| Compound | Symmetry | Case | Method | Result |
|---|---|---|---|---|
| CdI2-type SiS2 | P-3m1 | +2.4% shear strain between [11-20] and [0001] | PBEsol on HSE06 bands + spin-orbit coupling | directionally averaged electron mobility at 300 K 97.81 cm² V⁻¹ s⁻¹; Tr(μh)/3 at T = 300 K 48.41 cm² V⁻¹ s⁻¹ |
| BaGaSi | P-6m2 | - | r2SCAN+D3(BJ) | product of resistivity and electron mean free path in the ab plane 17.76 10⁻¹⁶ Ω m²; out-of-plane (c-axis) ρλ product 51.64 10⁻¹⁶ Ω m² |